monoclinic hafnium(IV) oxide, Hf-site Mo, net charge +2 e
functional: HSE06
minimum principal value of the onsite force-constant tensor Φ_ii of the molybdenum atom: 34.4 eV/Å²
middle eigenvalue of the on-site force-constant matrix of Mo: 36.7 eV/Å²
on-site force constant of Mo along the stiffest direction: 38.8 eV/Å²

4H-carborundum (P63mc, #186), C-site Mo, polytype 4H, h site, charge q = +2, relaxed off-site into a configuration resembling Mo_i–V_C
functional: HSE06
remark: from a small supercell, whose images affect the defect strongly
minimum principal value of the onsite force-constant tensor Φ_ii of the molybdenum atom: 21.4 eV/Å²
middle eigenvalue of the on-site force-constant matrix of Mo: 40.4 eV/Å²
on-site force constant of Mo along the stiffest direction: 40.8 eV/Å²

cubic diamond (carbon), Mo at a substitutional site, q = -1, spin S = 1/2
functional: HSE06
remark: rough, as its electronic state depends on the k-points; the force constants are rough
minimum principal value of the onsite force-constant tensor Φ_ii of the molybdenum atom: 41.7 eV/Å²
middle eigenvalue of the on-site force-constant matrix of Mo: 42.0 eV/Å²
on-site force constant of Mo along the stiffest direction: 43.2 eV/Å²

zincite (zinc monoxide), Zn-site Mo, net charge +4 e
functional: PBEsol
remark: rough, as a distortion around the defect is nearly unstable
minimum principal value of the onsite force-constant tensor Φ_ii of the molybdenum atom: 46.9 eV/Å²
middle eigenvalue of the on-site force-constant matrix of Mo: 52.2 eV/Å²
on-site force constant of Mo along the stiffest direction: 52.2 eV/Å²

zinc-blende gallium monophosphide (F-43m, #216), Ga-site Mo, q = +1, 2 unpaired spins
functional: PBEsol
remark: from a small supercell, whose images affect the defect strongly
on-site IFC of Mo (isotropic): 17.1 eV/Å²

zinc-blende boron nitride, B-site Mo, q = +1, 2 unpaired spins
functional: PBEsol
remark: from a small supercell, whose images affect the defect strongly
on-site IFC of Mo (isotropic): 35.3 eV/Å²